First-principles data

| Crystal | System | Functional | Remark | Result |
|---|---|---|---|---|
| a-In–Ga–Zn–O with cation ratio In:Ga:Zn = 2:1:2 | Zn atom (bonded to 4 O; 2.68 Å from the defect) at interstitial H (charge +1; as a hydroxyl; nearest metals Ga at 2.3 Å, Ga at 2.3 Å, Zn at 2.7 Å, In at 2.8 Å and Zn at 3.0 Å) | r²SCAN | such values missed their lab check; a learned potential made the glass | C_Q(⁶⁷Zn) 21.2 MHz; quadrupolar asymmetry parameter ηQ 0.24 |
| a-In–Ga–Zn–O with cation ratio In:Ga:Zn = 2:1:1 | O atom (bonded to 2 In and 1 Ga at 1.82 to 2.13 Å), melt-quench model no. 5, without defects | r²SCAN | such values missed their lab check; a learned potential made the glass | ¹⁷O quadrupole coupling C_Q (eQV_zz/h) 4.99 MHz; quadrupolar asymmetry parameter ηQ 0.80 |
| CpH adsorbed on Si-terminated TiSi(210) (axes b < c < a) | - | rev-vdW-DF2 | - | ΔE_ZPE upon adsorption 0.02 eV; q_Bader(ads) -1.01 e; ΔWF on adsorption, 0.97 nm² per adsorbate -0.62 eV; highest-frequency harmonic mode of the adsorbate 3117 cm⁻¹ |
| amorphous SiO2 of ordinary density, built by bond switching | one triplet O2 molecule, at one cell's bottleneck, in a ring of 7 Si and 7 O atoms, centred 2.46 Å from the nearest atom of the undisturbed glass, closest contact O to O 2.52 Å | rev-vdW-DF2 on r2SCAN+rVV10 geometries | the same calculation in r2SCAN+rVV10 missed its lab check on average over such films; the glass is a bond-switching model; the search can miss sites where the gas takes an electron or reacts | gas permeation barrier, taken as the maximum insertion energy along the easiest path through the glass with respect to the free gas 0.57 eV |
| dissociation step cyclo[C(CH3)(SiI)CHCHCHCH]_ads → CpMe_ads + SiI_ads on the PtSi(011) slab terminated by Si (bulk cell axes b < a < c) | - | harmonic transition-state theory on r2SCAN+rVV10//rev-vdW-DF2 | the same calculation in rev-vdW-DF2 missed its lab check on barriers; the saddle is mainly another motion than the bond's breaking; further bonds break past the saddle | log10(kf/s⁻¹) at 200 °C 2.9; log10(kf/s⁻¹) at 300 °C 4.7; log10(kf/s⁻¹) at 400 °C 6.0; log10 of the reverse rate constant in s⁻¹ at 300 °C, per site at unit coverages 3.8 |
| amorphous TiO2 with 4.1 OH per nm² | reaction [C2H5O]* + Hf(NMe2)4 → NMe2* + [C2H5O]Hf(NMe2)3 (Hf(NMe2)4 = tetrakis(dimethylamido)hafnium) at a full inhibitor layer of ethanol (bound by EtOH + OH* → C2H5O* + H2O; 4.1 per nm²), less one molecule per cell,, 1.46 nm² cell, gas at 10 Pa | transition-state theory on r2SCAN+rVV10 | not checked against measurements; in the adsorbed product the ligand only bridges to the surface; one patch of a glass that a learned potential made; with estimated vibrations | Arrhenius desorption energy E_des of the gaseous product, T = 250 °C 1.57 eV; log10 of the prefactor of desorption of the gaseous product in s⁻¹ at 250 °C 22.1; common logarithm of k_des in s⁻¹ for the volatile product at 250 °C 7.0 |
| reaction Rh(acac)(cod)* → Rh(cod)* + acac* on Rh(111) precovered with 5.1 H per nm² | 1.57 nm² cell, acac: acetylacetonate, cod: 1,5-cyclooctadiene | harmonic transition-state theory on r2SCAN+rVV10//rev-vdW-DF2 | the same calculation in rev-vdW-DF2 missed its lab check on clean surfaces' barriers; DFT didn't follow the whole path; an earlier saddle may be higher; the slab's lower magnetic state isn't used; may be too fast, as any rise to the separated fragments isn't counted | log10(kf/s⁻¹) at 200 °C 9.2; log10(kf/s⁻¹) at 300 °C 10.0; log10(kf/s⁻¹) at 400 °C 10.5; log10 of the reactive uptake coefficient at 300 °C, excluding site blocking by the layer 0.0 |
| gas-phase dissociative ionization e⁻ + GeMe3(OAc) → GeMe3⁺ + OAc + 2 e⁻ | - | B2GP-PLYP-D3(BJ)//ωB97X-D3(BJ) | not checked against measurements | minimum energy thermochemically required for the reaction at 0 K 10.72 eV |
| gas-phase negative ion formation via e⁻ + IrO2Br2 → IrO2Br + Br⁻ | - | r2SCAN-D4//ωB97X-D3(BJ) | not checked against measurements | minimum energy thermochemically required for the reaction at 0 K -2.04 eV |
| decomposition AlBrCl2* → AlCl2* + Br* over Al-terminated γ-TiAl(110) | - | RPBE//rev-vdW-DF2 | - | barrier height from the adsorbed reactant to the transition state 0.16 eV; ETS relative to the gas-phase reactant -1.07 eV |
| B-doped Si (Fd-3m, 9.2×10²⁰ cm⁻³, 1.85 at.% substitutional B) | periodic dopants in charge state q = 0, undoped lattice parameters from r2SCAN, w/o SOC | r²SCAN | not checked against measurements | shift of the valence band maximum on doping, referenced to the host atomic cores 0.093 eV; valence-band-edge spectral weight after doping 99 %; proportion of the VBM wavefunction residing on B 2.5 %; change in CBM energy due to doping, with the host atom cores as reference 0.077 eV; Bloch spectral weight of the CB edge 99 %; CBM weight on B 0.7 % |
| an isolated pair of neutral Be and Ta atoms | lowest electronic state found, classical scattering by the repulsive part of the potential, by centre-of-mass energy | scalar-relativistic Hartree-Fock | not checked against measurements | diffusion cross-section Q⁽¹⁾ at E = 100 eV 2.40 Å²; diffusion cross-section Q⁽¹⁾ at E = 300 eV 1.33 Å²; diffusion cross-section Q⁽¹⁾ at E = 1000 eV 0.617 Å²; diffusion cross-section Q⁽¹⁾ at E = 3000 eV 0.271 Å² |
| clean (010) facet of β-Ga2O3 | top Ga atom (originally bonded to 3 O) carrying 3 HCOO (the surface has 3 H on its O atoms), surface area of 1.37 nm² per cell | r2SCAN+rVV10 | a state may be metastable; the surface is metastable, as it has a lower form | Bader charge of the Ga atom 2.02 e; total ligand charge from Bader analysis -2.07 e; outward atomic displacement of Ga 1.80 Å; shortest bond distance from the Ga atom to the surface 1.88 Å; number of remaining Ga–surface bonds 2 |
| amorphous InGaZnO4 (a-InGaZnO4) | O atom (neighbours Ga at 1.91 Å (which has 5 O), In at 2.10 Å (5 O), In at 2.17 Å (6 O); 2.4 Å from the defect) at an O vacancy holding one H (charge +1; as H on metal; the missing O was bonded to 1 In and 3 Ga; nearest metals Ga at 2.0 Å, Ga at 2.3 Å, Ga at 2.4 Å, In at 2.5 Å and Ga at 3.7 Å) | HSE06 on r2SCAN geometries | such values missed their lab check; a learned potential made the glass | ¹⁷O quadrupole coupling C_Q (eQV_zz/h) 6.55 MHz; quadrupolar asymmetry parameter ηQ 0.17 |
| a bilayer of H-MoSTe (S-Mo-Te from the bottom) on MoSe2 in AbA CaC stacking | sites lettered from the bottom, anions in capitals, strained to a common lattice | HSE06-D3(BJ) on r2SCAN+rVV10 geometries | not checked against measurements; sensitive to the layer spacing, which this method didn't relax | total energy minus that of the AbA BcB stacking sequence 12.95 meV per unit cell |
| substrate-free Hf0.5Zr0.5O2 film with a thickness of 8 cation layers, cut parallel to the (101) plane of the polar Pca21 crystal | polar along c, Hf and Zr ordered in alternate layers, after adsorption of 1 H2O on each face of the 37 Å² cell | r2SCAN+rVV10 | not checked against measurements; it may have no barrier to the lower form; only metastable | average net cation charge from Bader analysis in cation layer 7, counted from the face with positive bound charge 2.66 e; average net cation charge from Bader analysis in cation layer 8, counted from the face with positive bound charge 2.64 e |